Calculated properties

| Formula | Symmetry | Theory | Result |
|---|---|---|---|
| strontium metagermanate | #148 | r2SCAN | electron density-of-states effective mass 0.40 m₀; effective DOS N_c (T = 300 K) 6.3e+18 per cm³; ΔE to next CB 2.48 eV; hole effective mass 3.0 m₀; valence band DOS mass 12 m₀; valence band effective density of states N_v at 300 K 1.1e+21 per cm³ |
| C₂H₄NaO₆P | #13 | r2SCAN+rVV10 | modulus of rigidity 16.6 GPa; Young's modulus of elasticity 40.9 GPa; lateral contraction ratio ν 0.23; theoretical density 2.10 g cm⁻³; bulk modulus −V(∂P/∂V) 23.8 GPa; A_U 1.4 |
| Sr₄P₂O | #64 | r2SCAN+rVV10 | hole effective mass along the b axis 1.4 m₀; m*_h,a 1.5 m₀; hole mass parallel to the c-axis 1.5 m₀ |
| InGa₃Se₄ | #186 | r2SCAN+rVV10 | ⟨V_Bader⟩(In) 22.6 Å³; ⟨V_Bader⟩(Ga) 17.8 Å³; ⟨V_Bader⟩(Se) 32.4 Å³ |
| CsNaGa2I8 | R-3 | r2SCAN+rVV10 | number of electrons in occupied 5p states per Cs atom 6.0; Cs 5p-band center vs. VBM (occupied states) -7.26 eV; number of electrons in occupied 4s states per Ga atom 1.1; Ga 4s-band center vs. VBM (occupied states) -6.68 eV; number of electrons in occupied 4p states per Ga atom 1.8; number of electrons in occupied 5p states per I atom 5.3 |
| K4Ge2O[B4O8(OH)]2 | C2/c | r2SCAN+SOC | band gap E_g including spin-orbit coupling (r2SCAN) 5.01 eV |
| K₃Eu(PO₄)₂ | #11 | r2SCAN | electron density-of-states effective mass 8.3 m₀; effective DOS N_c (T = 300 K) 6e+20 per cm³; ΔE to next CB (same spin) 0.00 eV; separation between the spin-up and spin-down conduction band minima 3.94 eV; hole effective mass 11 m₀; valence band DOS mass 11 m₀ |
| SrCaAu2Ge2 | P-3m1 | r2SCAN | formation energy per atom -0.73 eV/atom |
| ZrTi₂H₄ | #227 | r2SCAN | formation energy per atom -0.53 eV/atom |
| Na₂SrCeF₈ | #119 | r2SCAN | formation energy per atom -3.76 eV/atom |
| In3SiF7 | Cm | r2SCAN+rVV10 | theoretical direct band gap 2.70 eV |
| FePt₄CuGa₂ | #123 | r2SCAN | ⟨V_Bader⟩(Fe) 9.7 Å³; ⟨V_Bader⟩(Pt) 18.2 Å³; ⟨V_Bader⟩(Cu) 10.3 Å³; ⟨V_Bader⟩(Ga) 10.5 Å³ |
| La₅Co₂Te₂ | #63 | r2SCAN+rVV10 | nearest-neighbour spacing d(Co–Co) 2.30 angstrom; shortest La–Co bond length 2.92 angstrom; shortest La–Te bond length 3.29 angstrom |
| La₂CoAgC | #123 | r2SCAN | d ln μ/d ln V of the magnetic moment μ 2.98; bulk modulus −V(∂P/∂V) 83.0 GPa |
| Zn₃GaO₄ | #121 | r2SCAN | elastic modulus c11 178 GPa; elastic modulus c12 125 GPa; elastic modulus c13 124 GPa; elastic modulus c33 178 GPa; elastic modulus c44 55.2 GPa; elastic modulus c66 55.1 GPa |
| FrTi₂Br₇ | #11 | r2SCAN+U+rVV10 shifted to the HSE06 gap | long-wavelength limit of the optical refractive index n_∞ 1.98; clamped-ion dielectric permittivity ε(∞) 3.92; refractive index n (λ = 589 nm) 2.06; birefringence Δn at long wavelengths 0.109; 589 nm birefringence 0.144; optical absorption edge at 1 μm⁻¹ (direct transitions only) 2.74 eV |